DFT results

When V_{In}⁰ (site 1 of 3) in ordered In0.375Ga0.625P0.75As0.25 [R3m, #160] (48-atom supercell) is calculated with r²SCAN, the calculated widest band gap in the vicinity of the Fermi level is 0.331 eV and the calculated energy separation between the highest filled and lowest empty states is 0.000 eV.

We ran WC on Ga substituting for Cd (site 1 of 3) in Cd3SbBr3 [Pm] (1 in 12) (remark: doubtful: it includes the strain energy of another functional's geometry) and found that its ΔE_sub is 0.59 eV.

We ran DFT-LDA on Hf3S3Se2Te [Cm, #8] (remark: doubtful: it includes the strain energy of another functional's geometry) and found that its heat of formation is -1.29 eV/atom.

We ran vdW-DF-cx on Ga_{Al} in AlRhRuTi [F-43m, #216] (substituted fraction x = 1/8) and found that its density of states N(E) averaged over approximately E_F ± 0.4 eV is 0.160 states/eV per atom.

When Au_{Pd} (site 2 of 3) in BiLa2Pd4Sb3 [P-4m2, #115] (substituted fraction x = 1/16) is calculated with BEEF-vdW, the density of states N(E) averaged over approximately E_F ± 0.4 eV is 0.453 states/eV per atom.

When Ca4GeTe2S3 [C2] is calculated with HSE, the median optical excitation energy is 5.687 eV and the E_mix (ref. Ca4GeS5 and Ca4GeTe5, both I4) is 62.40 meV atom⁻¹.

When the (110) surface plane of chalcopyrite CuGaTe2 [I-42d, #122] (4.2 Å thick film) is calculated with r²SCAN (remark: doubtful: it includes the strain energy of another functional's geometry), the surface energy σ is 0.32 J/m2.

We ran HSE on I_{S} (site 3 of 3) in Ag4Rb2S3 [C2/m, #12] (substituted fraction x = 1/12) and found that its calculated widest band gap in the vicinity of the Fermi level is 0.665 eV and its calculated energy separation between the highest filled and lowest empty states is 0.000 eV.